Computed values

When a surface Hf atom (bonded to 6 O; 1.7 Å below the adsorbate-free surface's top heavy atom; one of 3 alike) beside reacted SiH2 (turned into H3OSi (with OH from the slab, on O)) on amorphous HfO₂ surface with OH at an areal density of 6.7 nm⁻² (coverage 0.84 per nm²) is calculated with r²SCAN ΔSCF on r²SCAN+rVV10 geometries (remark: its lab check passed, but had no case like this; one small patch, and a learned potential made the glass; other products may be lower; less sure, as electrons probably drifted into a level that the hole pulls down; less sure for a transition metal in a compound), the E_B(Hf 4f7/2) − E_B(substrate Hf 4f7/2) is -0.63 eV and the Hf 4f7/2 XPS shift due to final-state effects, measured from the substrate's own peak is -0.47 eV.